First-principles data

bare Cu(100) surface, ordered monolayer of the carboxylic acid C3H6O2 (R-COOH → RCOO* + ½ H2, R = ethyl), packing density 5.26 molecules/nm², 2 per supercell by rev-vdW-DF2 (remark: this kind of calculation missed its lab check) => film thickness from the topmost atom of the uncoated substrate to the topmost atom of the monolayer, ignoring hydrogen 4.4 Å
bare Co(0001), ordered monolayer of the amine C12H27N (R-NH2 → RNH2*, R = dodecyl), 3.81 molecules per nm², 1 per cell by rev-vdW-DF2 (remark: this kind of calculation missed its lab check) => film thickness from the topmost atom of the uncoated substrate to the topmost atom of the monolayer, ignoring hydrogen 11.5 Å
bare Ru(0001) surface, ordered monolayer of the thiol C7H8S (R-SH → RS* + ½ H2, R = benzyl), packing density 3.17 molecules/nm², 1 per supercell by rev-vdW-DF2 (remark: this kind of calculation missed its lab check) => film thickness from the topmost atom of the uncoated substrate to the topmost atom of the monolayer, ignoring hydrogen 6.0 Å
bare W(110) surface, ordered monolayer of the phosphonic acid C10H6F17O3P (R-PO(OH)2 → RPO3* + H2, R = 1H,1H,2H,2H-perfluorodecyl), packing density 3.54 molecules/nm², 1 per supercell by rev-vdW-DF2 (remark: this kind of calculation missed its lab check) => film thickness from the topmost atom of the uncoated substrate to the topmost atom of the monolayer, ignoring hydrogen 15.5 Å
bare Cu2O(111) surface, ordered monolayer of the phosphonic acid C12H24F3O3P (R-PO(OH)2 → RPO3H* + H*, R = 12,12,12-trifluorododecyl, H* on a surface anion), packing density 3.23 molecules/nm², 1 per supercell by rev-vdW-DF2 (remark: this kind of calculation missed its lab check; a non-stoichiometric surface may be more stable; includes a rearrangement of the surface) => film thickness from the topmost atom of the uncoated substrate to the topmost atom of the monolayer, ignoring hydrogen 13.5 Å
bare Mo(110) surface, ordered monolayer of the thiol C12H10S (R-SH → RS* + ½ H2, R = biphenyl-4-yl), packing density 3.58 molecules/nm², 1 per supercell by rev-vdW-DF2 (remark: this kind of calculation missed its lab check) => film thickness from the topmost atom of the uncoated substrate to the topmost atom of the monolayer, ignoring hydrogen 8.3 Å
bare α-Al2O3(0001), ordered monolayer of the thiol C6HF5S (R-SH → RS* + H*, R = pentafluorophenyl, H* on a surface anion), 2.56 molecules per nm², 1 per cell by rev-vdW-DF2 (remark: this kind of calculation missed its lab check) => film thickness from the topmost atom of the uncoated substrate to the topmost atom of the monolayer, ignoring hydrogen 5.5 Å
bare rutile TiO2(110), ordered monolayer of the phosphonic acid C12H27O3P (R-PO(OH)2 → RPO3H* + H*, R = dodecyl, H* on a surface anion), packing density 3.49 molecules/nm², 2 per supercell by rev-vdW-DF2 (remark: this kind of calculation missed its lab check; sensitive to the slab's thickness; protons moved, so the layer isn't quite the equation's product) => film thickness from the topmost atom of the uncoated substrate to the topmost atom of the monolayer, ignoring hydrogen 11.4 Å
silanol-terminated (101) alpha-cristobalite SiO2 with 4.9 Q³ Si-OH sites per nm², ordered monolayer of the silanetriol C10H7F17O3Si (O-H* + R-Si(OH)3 → O-Si(OH)2R* + H2O, R = 1H,1H,2H,2H-perfluorodecyl), packing density 2.45 molecules/nm², 1 per supercell by rev-vdW-DF2 (remark: this kind of calculation missed its lab check; the silanes aren't cross-linked) => film thickness from the topmost atom of the uncoated substrate to the topmost atom of the monolayer, ignoring hydrogen 10.5 Å
pristine (-111) facet of monoclinic-phase ZrO2, ordered monolayer of the carboxylic acid C9H18O2 (R-COOH → RCOO* + H*, R = octyl, H* on a surface anion), packing density 2.25 molecules/nm², 1 per supercell by rev-vdW-DF2 (remark: this kind of calculation missed its lab check) => film thickness from the topmost atom of the uncoated substrate to the topmost atom of the monolayer, ignoring hydrogen 4.6 Å
bare monoclinic HfO2(-111), ordered monolayer of the phosphonic acid C8H19O3P (R-PO(OH)2 → RPO3H* + H*, R = octyl, H* on a surface anion), 4.58 molecules per nm², 2 per cell by rev-vdW-DF2 (remark: this kind of calculation missed its lab check; a proton has passed between the heads, so the equation gives their average form) => film thickness from the topmost atom of the uncoated substrate to the topmost atom of the monolayer, ignoring hydrogen 12.2 Å